transition-state theory on ωB97M-V//r2SCAN+rVV10 predicts that the reaction Si-H* + RuO4 → Si-(RuO4·H)* on SiO2(101) in the α-cristobalite phase functionalized with Si-H groups at 4.9 nm⁻² (surface cell area 1.63 nm², p = 10 Pa) (remark: r2SCAN+rVV10 missed its lab check on sticking probabilities; a lower, reacted state exists) has a log10 of the net rate per site in s⁻¹ at 150 °C, ignoring competing reactions of -2.3, a log10 of the net rate per site in s⁻¹ at 250 °C, ignoring competing reactions of -1.7, a log10 of the net rate per site in s⁻¹ at 350 °C, ignoring competing reactions of -1.2 and a log10 of the net rate per site in s⁻¹ at 450 °C, ignoring competing reactions of -0.9.
transition-state theory on optB88-vdW//r2SCAN+rVV10 gives the reaction RuCpEt(CO)2 → Ru(C5H5)(CO)2* + Et* (RuCpEt(CO)2 = dicarbonyl(cyclopentadienyl)(ethyl)ruthenium) at a full inhibitor layer of acetic acid (bound by AcOH → C2H3O2* + ½ H2; 5.6 per nm²) on clean (100)-oriented TiN surface (surface cell area 1.78 nm², p = 10 Pa) (remark: not checked against measurements; a product has no bond to the surface, and might desorb; an unconfirmed saddle; other bonds change too; the product can fall back, so it assumes a further step that takes 1 s; with estimated vibrations) a log10 of the net rate per site in s⁻¹ at 150 °C, ignoring competing reactions of -30.6, a log10 of the net rate per site in s⁻¹ at 250 °C, ignoring competing reactions of -27.6 and a log10 of the net rate per site in s⁻¹ at 350 °C, ignoring competing reactions of -25.5.
transition-state theory on rev-vdW-DF2//r2SCAN+rVV10 gives the reaction [C8H17S]* + Mo(CO)6 → [C8H17S]Mo(CO)5* + CO at a full inhibitor layer of 1-octanethiol (bound by OctSH → C8H17S* + ½ H2; 6.1 per nm²) on pristine W(110) (surface cell area 1.48 nm², p = 10 Pa) (remark: not checked against measurements; from a constrained structure, not a true saddle; with estimated vibrations) a kB T² d ln k/dT for the reaction from the adsorbed state at 250 °C of 4.78 eV, a common logarithm of the forward reaction rate coefficient (per second, from the adsorbed state) at 250 °C of -36.1 and a lg of the reactive collision probability at the surface at 250 °C of -51.2.
transition-state theory on HSE06-D3(BJ)//r2SCAN+rVV10 gives tricarbonyl(trimethylenemethane)ruthenium adsorbed on a full inhibitor layer of butanethiol (bound by BuSH + F* → C4H9S* + HF; 4.2 per nm²), less one molecule per cell, on fluorine-functionalized amorphous HfO2 at a coverage of 6.7 F/nm² (1.19 nm² supercell) (remark: not checked against measurements; one patch of a glass that a learned potential made; the slab has a lower form; with estimated vibrations) a molecular desorption activation energy from the local Arrhenius slope at 250 °C of 0.66 eV, a log10[k_des,mol (s⁻¹)] at 150 °C of 9.7, a log10[k_des,mol (s⁻¹)] at 250 °C of 11.2 and a log10[k_des,mol (s⁻¹)] at 350 °C of 12.2.
transition-state theory on r2SCAN+rVV10 predicts that the reaction Ru(tmm)(CO)3 → C7H5O3Ru* + H* (by C-H scission; Ru(tmm)(CO)3 = tricarbonyl(trimethylenemethane)ruthenium) at a full inhibitor layer of (dimethylamino)dimethyl(octyl)silane (bound by SiMe2(nOct)(NMe2) → SiC12H28N* + ½ H2; 1.9 per nm²), less one molecule per cell, on pristine Ru(0001) (surface cell area 1.57 nm², p = 10 Pa) (remark: not checked against measurements; assumes that the H is carried off; from a constrained structure, not a true saddle; the reference layer relaxed to a lower form; the top may be a constrained point on the way into the layer; with estimated vibrations) has a log10 of the net rate per site in s⁻¹ at 150 °C, ignoring competing reactions of 3.6, a log10 of the net rate per site in s⁻¹ at 250 °C, ignoring competing reactions of 2.6 and a log10 of the net rate per site in s⁻¹ at 350 °C, ignoring competing reactions of 2.0.
r2SCAN+rVV10 gives (1,3-cyclohexadiene)(methylcyclopentadienyl)iridium adsorbed on a-Si3N4 with 4.3 NH2/nm² and 4.3 NH/nm² (1.16 nm² supercell) (remark: one patch of a glass that a learned potential made; the slab has a lower form) an adsorption-induced dipole moment per cell, positive if its positive end points away from the surface of 0.07 e Å, a ΔZPE for adsorption of 0.02 eV and an adsorption entropy ΔS_ads at 250 °C and 1 bar, harmonic approximation of -197 J/(mol K).
optB88-vdW//r2SCAN+rVV10 gives the reaction Ru(EtCp)2 → Ru(EtCp)* + EtCp* (Ru(EtCp)2 = bis(ethylcyclopentadienyl)ruthenium) at a full inhibitor layer of trimethoxy(propyl)silane (bound by Si(nPr)(OMe)3 → SiC6H15O3* + ½ H2; 1.4 per nm²), less one molecule per cell, on pristine Co(0001) (1.47 nm² supercell) (remark: not checked against measurements) an energy of the adsorbed products relative to the separated reactants of -1.82 eV.
r2SCAN+rVV10 predicts that the reaction MoCl5 → MoCl4* + Cl* at a full inhibitor layer of (dimethylamino)trimethylsilane (bound by SiMe3(NMe2) → SiC5H14N* + ½ H2; 1.9 per nm²) on pristine Cu(110) (1.08 nm² supercell) (remark: not checked against measurements; an unconfirmed saddle; the inhibitors move aside, over an unknown barrier) has a transition-state energy relative to the separated reactants of -3.45 eV, an activation barrier relative to the adsorbed state of 0.45 eV and an ETS(inhibited) − ETS(uninhibited), each at its best site of 1.48 eV.
HSE06-D3(BJ)//r2SCAN+rVV10 gives the reaction O-H* + MoCl5 → O-MoCl4* + HCl at a full inhibitor layer of aniline (bound by aniline + OH* → C6H6N* + H2O; 3.3 per nm²) on hydroxylated hexagonal La2O3(0001), with 10.0 OH per nm² (1.20 nm² cell) (remark: not checked against measurements; a surface atom is drawn up, over an unknown barrier; other bonds change too; the reference layer relaxed to a lower form; the slab has a lower form; the surface has many forms, and lower ones may exist) a reaction energy including product desorption, relative to the separated reactants of -0.91 eV.
HSE06-D3(BJ)//r2SCAN+rVV10 predicts that the reaction Mo(C6H6)2 → Mo(C6H6)* + C6H6 on model of the native oxide film on cobalt, wurtzite CoO(0001) with bridging OH at a surface density of 5.7 nm⁻² (1.40 nm² supercell) (remark: r2SCAN+rVV10 missed its lab check on barriers; a lower path may exist; a structure isn't fully relaxed) has a transition-state energy relative to the separated reactants of 0.31 eV.
transition-state theory on rev-vdW-DF2//r2SCAN+rVV10 predicts that the reaction O-H* + Mo(MeCp)(CO)2(NO) → O-Mo(CO)2(NO)* + MeCpH (Mo(MeCp)(CO)2(NO) = dicarbonyl(methylcyclopentadienyl)(nitrosyl)molybdenum) on non-crystalline Ta2O5 with 4.7 surface OH groups per square nanometer (surface cell area 1.27 nm², p = 10 Pa) (remark: this method missed its lab check on sticking probabilities; an upper limit; one patch of a glass that a learned potential made; the slab has a lower form) has a log10 of the net rate per site in s⁻¹ at 150 °C, ignoring competing reactions of -2.6, a log10 of the net rate per site in s⁻¹ at 250 °C, ignoring competing reactions of -2.5, a log10 of the net rate per site in s⁻¹ at 350 °C, ignoring competing reactions of -2.4 and a log10 of the net rate per site in s⁻¹ at 450 °C, ignoring competing reactions of -2.3.
transition-state theory on rev-vdW-DF2//r2SCAN+rVV10 predicts that the reaction O-H* + WCl5 → O-WCl4* + HCl at a full inhibitor layer of bis(dimethylamino)dimethylsilane (bound by SiMe2(NMe2)2 + H* → SiC4H12N* + C2H7N; 1.8 per nm²) on amorphous Al2O3 with 7.2 OH per nm² (1.11 nm² cell, gas at 10 Pa) (remark: not checked against measurements; from a constrained structure, not a true saddle; one patch of a glass that a learned potential made; the slab has a lower form; the top may be a constrained point on the way into the layer; with estimated vibrations) has a log10 of the net rate per site in s⁻¹ at 250 °C, ignoring competing reactions of -0.2, a log10 of the net rate per site in s⁻¹ at 400 °C, ignoring competing reactions of -0.4 and a log10 of the net rate per site in s⁻¹ at 550 °C, ignoring competing reactions of -0.4.
rev-vdW-DF2//r2SCAN+rVV10 gives the reaction O-H* + Ru(EtCp)2 → O-Ru(EtCp)* + EtCpH (Ru(EtCp)2 = bis(ethylcyclopentadienyl)ruthenium) at a full inhibitor layer of bis(dimethylamino)dimethylsilane (bound by SiMe2(NMe2)2 + H* → SiC4H12N* + C2H7N; 2.0 per nm²), less one molecule per cell, on amorphous MoO3 with 4.1 OH/nm² (model of the native oxide on Mo) (1.46 nm² supercell) (remark: not checked against measurements; one patch of a glass that a learned potential made) an energy of the adsorbed products relative to the separated reactants of -0.35 eV and a reaction energy including product desorption, relative to the separated reactants of 0.96 eV.